Simulation summary

Calculations on the complex formed by a magnesium-for-hafnium substitution and an yttrium-for-hafnium substitution in monoclinic HfO2 (most favourable atomic arrangement for each defect charge) with r2SCAN meta-GGA (remark: the supercell may bias an open shell's anisotropy; not checked against measurements) yield a lowest principal value of the elastic dipole (positive if it expands the crystal) (charge 0) of 3.7 eV, a middle principal value of the elastic dipole (positive if it expands the crystal) (charge 0) of 6.6 eV and a highest principal value of the elastic dipole (positive if it expands the crystal) (charge 0) of 14.5 eV.